LAK run on PbSn2Si5 in Cm, no. 8 finished: Sn3Si5–Pb3Si5 mixing energy (Cm endmembers as reference) = 6.070 meV per atom